amorphous SiO2 with 4.1 Si-CH3 per nm², Cl atom (bonded to Hf; Cl-Hf 2.40 Å; one of 2 alike) of intact adsorbed HfCl4, coverage 0.69 per nm² | HSE06 ΔSCF on r2SCAN+rVV10 geometries (remark: not checked against measurements; one small patch, and a learned potential made the glass; at best metastable, as a reacted form is lower) | Cl 2p3/2 binding energy shift relative to Cl bonded to Hf in gas-phase HfCl₄ -2.95 eV
β-Si₃N₄(0001) surface with 6.0 NH₂ and 6.0 NH groups per nm², Cl atom (bonded to Zr; accepting an H bond from N; one of 3 alike) of intact adsorbed ZrCl4, surface concentration Γ = 0.67 nm⁻² | r2SCAN ΔSCF on r2SCAN+rVV10 geometries (remark: not checked against measurements) | Cl 2p3/2 binding energy shift relative to Cl bonded to Zr in gas-phase ZrCl₄ -2.57 eV | initial-state term of ΔE_B(Cl 2p3/2) relative to Cl attached to Zr in ZrCl₄ gas -1.56 eV | final-state effect on the Cl 2p3/2 core-electron binding energy shift from Cl bonded to Zr in gaseous ZrCl₄ -1.01 eV
0.25 ML O(hcp)/Ru(0001)-(2×2), Cl atom (in Cl4Si2; bonded to Si, and to Ru of the surface; Cl-Si 2.21 Å, Cl-surface Ru 2.53 Å) of reacted Si2Cl6 (split into Cl4Si2 (on O and Ru) and 2 × Cl (on Ru)), surface concentration Γ = 0.99 nm⁻² | RPBE ΔSCF on r2SCAN+rVV10 geometries (remark: not checked against measurements; other products may be lower) | ΔBE(Cl 2p3/2) vs. Cl bonded to Si in Si₂Cl₆(g) (adsorbate-free surface work function Φ added) -2.44 eV
clean (0001) surface of cobalt, Cl atom (in Cl3MoO; bonded to Mo, and to Co of the surface; one of 2 alike) of the adsorbed product of the step MoOCl4 → MoOCl3* + Cl*, surface concentration Γ = 1.19 nm⁻² | RPBE ΔSCF on r2SCAN+rVV10 geometries (remark: not checked against measurements; the product may have lower forms) | ΔBE(Cl 2p3/2) vs. Cl bonded to Mo in MoOCl₄(g) (adsorbate-free surface work function Φ added) -2.37 eV